DFT results

Formula, Case, Functional, Remark, Relative energy of the final state (zero = isolated neutral dangling bond + H₂ gas + hole at E_V of In₀.₅Ga₀.₅As) [eV]
Ga dangling bond backed by two As atoms and one O atom near the Al₂O₃ interface with the cation-terminated (001) face of In₀.₅Ga₀.₅As, "0.5 Å into the In0.5Ga0.5As from interface 1, the upper cation-terminated (001) face of In0.5Ga0.5As against Al2O3, total charge +1, reaction: Ga-H + H in a bond of the channel → bare Ga + H2", HSE06, one path at one site in one model; the bonds that change differ from those named; the products have a lower arrangement; not checked against measurements, -0.78